DFT results

Crystal; Space group; Case; Method; Work function [eV]
(111) perovskite Ti3AlN surface; -; terminated by a half-occupied layer of N, with Ti3Al beneath; r2SCAN; 4.65
(112) Ba2MnPd3Sb4 surface; P-4m2; PdSb-terminated, with Ba2MnPdSb2 beneath; r2SCAN+rVV10; 3.85
(10-10) TaMnGe surface; P-62m; terminated by a half-occupied layer of Mn, with Ge beneath; r2SCAN; 4.23
(110) SrCu4Sn2 surface; I4/mcm; terminated by a half-occupied layer of Sr, with Sn beneath; r2SCAN; 2.57
(10-11) Zr3C2N surface; P-3m1; terminated by a half-occupied layer of N, with Zr beneath; r2SCAN; 3.36
(001) CrPd5As surface; P4/mmm; terminated by a half-occupied layer of As, with 2 Pd beneath; r2SCAN; 5.04
(100) WCo3 surface; Pmmn; WCo3-terminated, with WCo3 beneath; r2SCAN; 4.84
(10-12) Sr2PtGa3 surface; P-6m2; PtGa-terminated, with Sr beneath; r2SCAN; 3.33
(11-21) UCoGa surface; P-62m; CoGa-terminated, with U beneath; r2SCAN; 3.77
TiP-type ZrAs; P63/mmc; (10-11) surface, ending in As over Zr and As; r2SCAN; 4.07
(10-10) Zr3ON surface; R-3; Zr3ON-terminated, with Zr3ON beneath; r2SCAN; 3.36
(111) V6GeSb surface; Pm-3; terminated by 3 V, with Sb beneath; r2SCAN; 3.85